Simulation summary

Q: What does HSE06 give for TiPbGeO₅ (#15) (at 4 GPa)?
A: The onset of strong absorption (10 per μm) is 3.790 eV, the reflectance at 589 nm is 15.48 %, the refractive index at 589 nm is 2.297, the extinction coefficient at 589 nm is 0.000, the refractive index at 193 nm is 2.277 and the extinction coefficient at 193 nm is 0.938.

Task: estimate the r2SCAN-L result for Zn₄Cu₃Ag (#123) (+1.5% uniaxial strain along [001]).
Answer: density of states within about 0.2 eV of the Fermi level 0.255 states/eV per atom

Q: What does PBEsol give for Nb₂KCsO₆ (#38)?
A: The calculated band gap is 2.35 eV.

Q: What does r2SCAN+D3(BJ) give for W2Re2S5Te3 (P3m1) (-2% biaxial strain in the (0001) plane)?
A: The lattice constant a is 3.170 Å, the lattice constant c is 26.73 Å, the density is 9.159 g/cm³, the mean distance to the nearest neighbour is 2.500 Å, the shortest distance from Te to its first shell of neighbours is 2.695 Å and the longest distance from Te to its first shell of neighbours is 2.793 Å.